{"formula": "rock-salt TiN", "xc": "PBE", "formation enthalpy [eV per atom]": -1.74, "lab value": "formation enthalpy -336 kJ/mol (NaCl type, 298 K)"}
{"formula": "W2Mo2SeTe7", "sg": "Pm", "xc": "LDA", "remark": "doubtful", "directional harmonic mean hole mass ⟨1/mh*⟩⁻¹ [mₑ]": 1.792}